Simulation summary

When the recoil ejection of HfF from the surface of fluorinated monoclinic HfO2(001) with 7.6 bridging F per nm², then modified by replacing O with 2 F at 0.9 per nm² (kick along the outward normal to the group HfF as a whole with ligands that it shared with its neighbours, which has 5 Hf-O, 1 Hf-F and 1 F-Hf bonds to the surface and whose Hf lies 2.23 Å below the highest atom, 1.06 nm² cell at 0 K) is calculated with r2SCAN molecular dynamics (remark: not checked against measurements), the outward E_kin of HfF2O after escape (estimate for 27.05 eV recoil) is 3.88 eV and the outward E_kin of HfF2O after escape (estimate for 30.78 eV recoil) is 10.21 eV.
When an O atom (in C5MoO5; bonded to C, and to Co of the surface; one of 2 alike) of the adsorbed product of the step Mo(CO)6 → Mo(CO)5* + CO* on bare (0001)-oriented cobalt surface (coverage 1.19 per nm²) is calculated with r2SCAN on r2SCAN+rVV10 geometries (remark: the product may have lower forms), the ground-state q_Bader(O) is -1.14 e, the q_Bader(O) with the core hole (hole charge included) is -0.77 e, the Bader electrons gained by the adsorbate upon core-hole creation (overestimates the charge transfer) is 0.89 and the highest minus lowest initial-state O 1s core-level shift (CLS) among like atoms is 0.31 eV.